Relaxed structures from a DFT study of Sn on In's site at the P core of the 30° Shockley partial in InP (F-43m)

They can include metastable forms and reference structures, such as a clean host or a free molecule. Learned potentials proposed many of the starting structures, and made any amorphous part.

The defect in the dipole's cell (In287P288Sn, charge +1), relaxed in r2SCAN:
576
Lattice="22.3452 -20.4671 0.9988 21.172 20.4671 -0.9253 0 0 16.707" pbc="T T T"
P 13.006 9.791 -0.405
In 27.552 7.217 -0.257
P 27.519 9.784 -0.259
In 15.435 10.633 -0.274
In 29.922 10.611 -0.345
P 17.894 6.387 -0.227
P 25.145 6.377 -0.197
In 20.313 7.226 -0.192
P 20.285 9.782 -0.207
In 22.697 10.627 -0.203
P 15.467 13.194 -0.248
P 22.701 13.184 -0.162
In 17.89 14.044 -0.171
In 25.101 14.039 -0.199
In 25.22 3.818 -0.136
P 17.964 16.601 -0.076
P 25.125 16.592 -0.113
In 20.385 17.471 -0.055
In 15.862 0.442 0.034
In 22.942 0.414 0.023
P 13.519 -0.485 0.141
In 27.998 -2.981 0.235
In 13.581 -3.033 0.291
P 30.529 -7.228 0.392
P 32.976 -3.741 0.369
Sn 11.173 -6.54 0.49
In 32.95 -6.321 0.484
P 11.216 -4.046 0.499
P 8.756 -7.279 0.615
In 6.333 -2.997 0.741
In 35.416 -2.927 0.85
P 6.397 -0.439 0.876
In 4.059 0.473 0.996
P 42.964 -0.439 1.102
In 40.568 0.424 1.169
P 4.41 3.005 1.247
P 35.62 -0.394 1.281
In 6.861 3.833 1.306
P 6.924 6.388 1.422
In 35.927 3.882 1.519
P 9.985 -0.654 1.635
P 35.971 6.437 1.56
In 9.361 7.208 1.618
P 11.893 2.919 1.719
P 33.521 3.127 1.689
In 31.144 7.27 1.702
P 31.127 9.826 1.736
In 11.796 10.675 1.665
In 14.304 3.828 1.846
P 14.244 6.383 1.764
P 28.76 6.384 1.826
P 16.654 9.787 1.824
In 26.311 10.621 1.84
In 28.825 3.819 1.887
P 21.525 6.377 1.903
In 16.67 7.23 1.852
In 23.936 7.221 1.892
P 23.905 9.779 1.881
In 19.074 10.633 1.881
P 19.093 13.191 1.92
P 26.314 13.18 1.868
In 21.505 14.046 1.935
P 31.264 -0.455 1.978
P 19.183 2.977 1.954
P 26.426 2.968 1.956
In 21.598 3.822 1.968
P 21.564 16.603 2.03
In 23.97 17.473 2.003
P 24.174 -0.443 2.109
In 12.249 0.413 2.148
In 19.35 0.429 2.134
In 26.576 0.412 2.071
P 16.946 -0.424 2.186
P 19.531 -17.482 2.299
In 21.937 -16.619 2.251
P 22.007 -14.061 2.337
In 24.422 -13.21 2.342
In 21.998 -6.392 2.34
P 21.928 -3.838 2.263
In 17.113 -2.973 2.3
In 24.344 -2.993 2.27
In 33.508 0.658 2.333
In 17.203 -13.198 2.398
P 24.446 -10.651 2.373
P 17.206 -10.641 2.429
In 19.616 -9.795 2.376
In 26.867 -9.807 2.418
P 19.583 -7.239 2.36
P 26.856 -7.249 2.386
In 14.779 -6.39 2.436
P 14.71 -3.841 2.414
P 29.232 -3.84 2.357
In 31.653 -2.952 2.394
In 29.279 -6.396 2.461
In 9.94 -3.096 2.511
P 31.728 -10.685 2.562
In 12.369 -9.852 2.552
P 12.349 -7.265 2.593
P 34.164 -7.218 2.601
In 7.53 -6.42 2.744
In 36.598 -6.397 2.828
P 7.546 -3.878 2.781
In 7.823 0.429 2.81
P 36.658 -3.839 2.92
In 39.104 -3.007 3.019
P 2.977 -0.437 3.103
P 39.371 -0.458 3.239
In 0.585 0.437 3.163
In 36.98 0.373 3.351
P 8.139 2.926 3.377
P 37.099 2.96 3.572
In 10.595 3.728 3.747
P 10.586 6.31 3.728
In 34.771 7.27 3.661
In 32.379 3.982 3.805
P 32.344 6.514 3.795
In 13.002 7.216 3.835
P 13.007 9.788 3.773
In 29.918 10.645 3.839
In 27.553 7.228 3.917
P 27.521 9.788 3.919
In 15.431 10.639 3.902
P 15.456 13.201 3.929
P 15.527 2.974 3.971
P 30.035 2.966 3.962
In 17.956 3.821 4.028
In 25.217 3.818 4.037
P 17.888 6.376 3.952
P 25.149 6.376 3.977
In 20.308 7.223 3.986
P 20.287 9.781 3.969
In 22.7 10.632 3.974
P 22.72 13.192 4.01
In 17.88 14.043 4.011
In 25.126 14.052 3.977
In 30.122 0.384 4.106
P 22.814 2.969 4.063
P 17.943 16.601 4.114
P 25.186 16.613 4.062
In 20.361 17.466 4.128
P 27.731 -0.453 4.197
P 20.581 -0.438 4.207
In 15.665 0.432 4.239
In 22.977 0.417 4.189
P 23.132 -17.473 4.338
In 25.551 -16.61 4.342
In 20.723 -2.988 4.346
In 18.318 -16.63 4.397
P 25.63 -14.054 4.435
In 20.798 -13.21 4.43
P 23.206 -7.244 4.437
In 18.375 -6.393 4.446
P 18.317 -3.84 4.381
P 25.563 -3.848 4.378
In 27.984 -2.996 4.42
P 13.223 -0.43 4.373
P 18.39 -14.065 4.475
In 28.054 -13.208 4.501
P 20.813 -10.649 4.464
P 28.092 -10.647 4.517
In 16.005 -9.802 4.524
In 23.229 -9.801 4.458
P 15.963 -7.248 4.516
In 25.628 -6.403 4.463
P 32.99 -3.729 4.543
In 13.483 -2.974 4.485
P 13.598 -10.643 4.618
In 30.52 -9.795 4.63
P 30.534 -7.223 4.569
In 11.092 -6.342 4.692
In 32.954 -6.312 4.66
P 11.064 -3.76 4.698
P 8.73 -7.265 4.804
In 6.421 -2.991 4.921
In 35.457 -2.969 5.021
P 6.738 -0.438 5.002
In 4.29 0.432 5.139
In 33.594 0.652 5.131
P 42.883 -0.442 5.293
In 40.492 0.429 5.373
P 4.447 2.984 5.413
P 35.841 -0.47 5.484
In 6.885 3.818 5.463
P 6.935 6.379 5.584
In 35.951 3.897 5.676
P 35.975 6.451 5.739
In 9.365 7.209 5.786
In 11.796 10.677 5.84
P 11.843 2.891 5.927
P 33.565 3.105 5.861
P 14.231 6.363 5.946
In 31.136 7.289 5.901
P 31.126 9.836 5.914
In 14.276 3.801 6.034
In 28.813 3.825 6.029
P 28.754 6.387 5.999
In 16.659 7.22 6.027
P 16.65 9.78 5.997
In 26.305 10.616 6.017
P 19.191 2.976 6.128
P 26.416 2.967 6.13
In 21.604 3.821 6.144
P 21.526 6.375 6.078
In 23.937 7.218 6.066
P 23.9 9.774 6.058
In 19.071 10.628 6.055
P 19.097 13.186 6.091
P 26.297 13.172 6.058
In 21.51 14.044 6.105
P 31.47 -0.382 6.18
P 21.573 16.603 6.194
In 23.978 17.48 6.161
P 16.97 -0.433 6.282
P 24.147 -0.448 6.302
In 19.366 0.428 6.269
In 26.538 0.412 6.272
In 21.923 -16.615 6.431
P 21.923 -3.84 6.449
P 19.514 -17.479 6.477
P 22.001 -14.057 6.514
In 24.415 -13.199 6.52
P 24.446 -10.641 6.549
P 19.574 -7.236 6.541
In 21.991 -6.394 6.52
P 14.712 -3.853 6.537
P 29.259 -3.816 6.53
In 17.107 -2.982 6.457
In 24.339 -2.997 6.452
In 17.207 -13.189 6.574
P 17.2 -10.633 6.611
In 19.611 -9.792 6.556
In 26.87 -9.797 6.597
P 26.865 -7.237 6.562
In 14.759 -6.405 6.608
In 29.291 -6.379 6.637
In 31.682 -2.907 6.57
In 12.104 0.412 6.568
P 31.73 -10.685 6.736
In 12.369 -9.829 6.705
P 12.361 -7.276 6.693
P 34.162 -7.217 6.777
In 7.519 -6.449 6.914
In 9.92 -3.094 6.93
In 36.596 -6.4 7.018
P 7.527 -3.904 7.002
P 36.646 -3.843 7.128
In 39.084 -2.992 7.208
P 3.007 -0.427 7.192
In 7.68 0.453 7.235
In 0.609 0.438 7.28
P 39.311 -0.439 7.463
In 36.918 0.456 7.605
P 8.092 2.969 7.581
P 9.933 -0.623 7.745
P 37.098 3.014 7.761
In 34.758 7.28 7.841
In 10.562 3.751 7.943
P 10.577 6.326 7.908
P 13.007 9.793 7.949
In 32.364 3.898 7.952
P 32.352 6.455 7.96
In 12.998 7.222 8.012
In 29.901 10.636 8.011
P 15.556 2.979 8.143
P 29.998 2.998 8.127
P 17.895 6.39 8.127
In 27.546 7.211 8.096
P 20.284 9.783 8.147
P 27.51 9.77 8.095
In 15.436 10.634 8.079
P 15.469 13.194 8.105
In 30.178 0.449 8.21
P 22.81 2.966 8.244
In 17.971 3.84 8.198
In 25.217 3.814 8.218
P 25.14 6.37 8.157
In 20.314 7.228 8.161
In 22.696 10.627 8.15
P 22.699 13.184 8.191
In 17.893 14.044 8.182
In 25.1 14.036 8.156
P 25.13 16.59 8.241
P 27.783 -0.437 8.343
P 17.965 16.601 8.277
In 20.386 17.47 8.299
P 20.535 -0.433 8.393
In 15.863 0.449 8.388
In 22.941 0.412 8.377
P 23.14 -17.474 8.502
In 25.561 -16.612 8.5
In 20.705 -2.983 8.524
P 13.524 -0.475 8.494
In 18.33 -16.618 8.583
P 25.633 -14.056 8.6
In 20.8 -13.205 8.61
P 20.816 -10.645 8.64
In 23.232 -9.798 8.636
P 23.211 -7.241 8.612
In 18.363 -6.388 8.629
In 25.632 -6.396 8.638
P 18.295 -3.832 8.559
P 25.576 -3.84 8.553
In 13.55 -3.026 8.647
In 27.997 -2.982 8.588
P 18.391 -14.056 8.654
In 28.062 -13.221 8.667
P 28.093 -10.656 8.691
In 15.984 -9.795 8.705
P 15.952 -7.236 8.701
P 30.53 -7.228 8.746
P 32.976 -3.741 8.722
P 13.572 -10.626 8.801
In 30.519 -9.801 8.805
In 11.173 -6.565 8.841
In 32.95 -6.32 8.838
P 11.23 -4.05 8.851
P 8.738 -7.287 8.974
In 6.341 -3.002 9.096
In 35.416 -2.926 9.203
P 6.394 -0.441 9.23
In 4.059 0.472 9.35
P 42.964 -0.439 9.456
In 40.568 0.425 9.522
P 35.621 -0.393 9.634
P 4.409 3.005 9.601
In 6.859 3.838 9.66
P 6.923 6.392 9.775
In 35.925 3.888 9.873
P 35.966 6.444 9.914
P 9.977 -0.632 9.987
P 33.521 3.127 10.042
In 9.361 7.209 9.972
In 11.796 10.676 10.019
P 11.894 2.926 10.072
P 14.245 6.387 10.118
In 31.142 7.277 10.053
P 31.128 9.827 10.08
In 14.305 3.832 10.198
In 28.825 3.818 10.24
P 28.76 6.381 10.178
In 16.671 7.232 10.206
In 23.934 7.22 10.245
P 16.655 9.788 10.178
P 23.902 9.777 10.236
In 19.075 10.634 10.234
In 26.307 10.622 10.189
P 26.304 13.18 10.229
P 31.264 -0.455 10.332
P 19.183 2.977 10.307
P 26.425 2.966 10.31
In 21.597 3.821 10.322
P 21.523 6.376 10.257
P 19.095 13.192 10.275
In 21.508 14.045 10.291
In 26.576 0.411 10.424
P 21.566 16.603 10.384
In 23.973 17.47 10.355
P 16.947 -0.424 10.538
P 24.174 -0.444 10.463
In 12.246 0.418 10.495
In 19.35 0.429 10.487
In 21.937 -16.618 10.604
P 21.928 -3.838 10.616
In 24.343 -2.994 10.624
P 19.531 -17.481 10.651
P 22.007 -14.06 10.689
In 24.422 -13.21 10.695
P 24.445 -10.651 10.725
In 19.61 -9.793 10.73
P 19.577 -7.237 10.714
P 26.856 -7.249 10.738
In 21.993 -6.393 10.694
P 29.232 -3.84 10.71
In 17.107 -2.975 10.651
In 31.653 -2.952 10.747
In 33.509 0.659 10.686
In 17.199 -13.193 10.752
P 17.199 -10.636 10.781
In 26.867 -9.807 10.77
In 14.753 -6.399 10.801
In 29.279 -6.396 10.814
P 14.711 -3.845 10.759
In 9.956 -3.095 10.825
P 31.729 -10.684 10.916
In 12.369 -9.823 10.919
P 12.357 -7.269 10.973
P 34.165 -7.217 10.954
In 7.525 -6.434 11.061
P 7.559 -3.885 11.132
In 36.599 -6.397 11.181
In 7.824 0.436 11.158
P 36.659 -3.838 11.273
In 39.105 -3.007 11.372
P 2.977 -0.439 11.458
In 0.586 0.437 11.517
P 39.372 -0.458 11.592
In 36.98 0.373 11.703
P 8.136 2.932 11.731
P 37.099 2.96 11.923
In 34.771 7.27 12.021
In 10.592 3.729 12.099
P 10.586 6.311 12.083
P 32.344 6.513 12.145
P 13.007 9.788 12.127
In 32.379 3.981 12.157
In 13.002 7.217 12.188
In 29.917 10.645 12.173
P 15.527 2.974 12.324
P 30.034 2.965 12.316
P 17.888 6.376 12.306
P 25.149 6.376 12.331
In 20.308 7.223 12.34
In 27.553 7.228 12.266
P 20.287 9.781 12.324
P 27.52 9.787 12.268
In 15.432 10.639 12.256
In 22.7 10.632 12.327
P 15.456 13.202 12.283
In 25.127 14.051 12.333
P 22.813 2.969 12.417
In 17.956 3.82 12.38
In 25.216 3.818 12.39
P 22.721 13.192 12.369
In 17.881 14.043 12.364
P 25.189 16.613 12.416
In 22.977 0.417 12.542
In 30.122 0.384 12.46
P 17.944 16.6 12.467
In 20.362 17.466 12.48
P 27.731 -0.454 12.551
P 20.581 -0.438 12.561
In 15.666 0.432 12.587
P 23.132 -17.473 12.691
In 18.318 -16.63 12.749
In 25.551 -16.61 12.696
P 18.318 -3.84 12.732
P 25.563 -3.848 12.732
In 20.723 -2.989 12.699
P 13.224 -0.431 12.72
P 18.39 -14.065 12.825
P 25.63 -14.054 12.788
In 20.798 -13.21 12.783
P 20.814 -10.649 12.815
In 23.229 -9.801 12.81
P 23.207 -7.244 12.788
In 18.376 -6.393 12.806
In 25.629 -6.403 12.816
In 13.482 -2.976 12.819
In 27.984 -2.996 12.773
In 28.054 -13.208 12.856
P 28.092 -10.647 12.871
In 16.004 -9.803 12.882
P 15.963 -7.248 12.877
P 30.533 -7.223 12.922
P 32.99 -3.729 12.897
P 13.597 -10.643 12.981
In 30.52 -9.795 12.984
In 11.092 -6.343 13.01
In 32.954 -6.312 13.013
P 11.063 -3.761 13.038
P 8.73 -7.265 13.141
In 6.424 -2.992 13.254
In 35.457 -2.97 13.374
P 6.741 -0.439 13.351
In 4.292 0.431 13.492
In 33.594 0.651 13.484
P 42.884 -0.442 13.647
In 40.493 0.428 13.726
P 35.842 -0.471 13.837
P 4.447 2.984 13.767
In 6.885 3.818 13.818
P 6.935 6.379 13.939
In 35.954 3.891 14.029
P 35.979 6.443 14.092
In 9.365 7.208 14.14
P 33.566 3.104 14.214
In 11.796 10.676 14.194
P 11.841 2.886 14.28
P 14.23 6.36 14.3
In 31.137 7.279 14.251
P 31.122 9.831 14.256
In 14.275 3.798 14.387
In 28.813 3.824 14.382
P 21.527 6.376 14.432
P 28.753 6.388 14.351
In 16.658 7.218 14.38
In 23.938 7.219 14.419
P 16.649 9.778 14.351
P 23.904 9.776 14.413
In 19.071 10.627 14.409
In 26.309 10.616 14.364
P 19.096 13.186 14.446
P 26.309 13.172 14.418
P 31.47 -0.383 14.534
P 19.19 2.976 14.481
P 26.416 2.968 14.483
In 21.603 3.821 14.497
In 21.508 14.045 14.46
P 21.572 16.603 14.548
In 23.977 17.481 14.511
P 16.968 -0.434 14.634
In 19.367 0.428 14.622
In 26.539 0.413 14.625
P 24.147 -0.447 14.655
P 19.514 -17.48 14.829
In 21.923 -16.616 14.783
P 21.925 -3.84 14.802
In 17.113 -2.982 14.807
In 24.34 -2.996 14.806
P 22.001 -14.057 14.866
In 17.211 -13.195 14.928
In 24.415 -13.199 14.873
P 24.447 -10.642 14.901
In 19.618 -9.795 14.91
P 19.582 -7.238 14.894
P 26.866 -7.237 14.915
In 21.997 -6.394 14.874
P 14.712 -3.853 14.88
P 29.26 -3.816 14.884
In 31.683 -2.908 14.923
In 12.108 0.405 14.913
P 17.208 -10.638 14.963
In 26.87 -9.797 14.95
In 14.781 -6.398 14.971
In 29.292 -6.379 14.99
P 31.73 -10.685 15.09
In 12.367 -9.857 15.07
P 12.345 -7.273 15.073
P 34.161 -7.218 15.131
In 7.524 -6.438 15.23
In 9.906 -3.097 15.243
In 36.595 -6.401 15.372
P 7.518 -3.9 15.353
P 36.646 -3.844 15.482
P 3.008 -0.426 15.545
In 39.084 -2.993 15.561
In 0.609 0.438 15.633
In 7.684 0.445 15.584
P 39.312 -0.441 15.816
P 8.095 2.961 15.934
In 36.919 0.452 15.959
P 9.939 -0.644 16.096
P 37.1 3.009 16.115
In 34.764 7.263 16.193
In 10.562 3.749 16.296
In 32.365 3.895 16.305
P 10.576 6.324 16.262
P 32.352 6.454 16.313
In 12.998 7.22 16.365
P 15.553 2.973 16.497
P 29.998 2.999 16.481
In 30.178 0.449 16.564
P 22.812 2.968 16.598
In 17.968 3.836 16.552
P 20.535 -0.432 16.747
P 27.784 -0.437 16.697
P 23.14 -17.474 16.856
In 18.331 -16.621 16.936
In 25.561 -16.612 16.854
P 18.295 -3.832 16.913
P 25.577 -3.839 16.906
In 20.708 -2.982 16.877
P 18.395 -14.059 17.007
P 25.633 -14.056 16.953
In 20.803 -13.207 16.964
In 28.061 -13.221 17.022
P 28.093 -10.657 17.045
P 20.821 -10.647 16.994
In 23.235 -9.798 16.99
P 23.215 -7.241 16.966
In 18.378 -6.387 16.981
In 25.636 -6.395 16.992
In 15.999 -9.806 17.057
P 15.965 -7.245 17.053
P 13.585 -10.638 17.153
In 30.519 -9.801 17.159
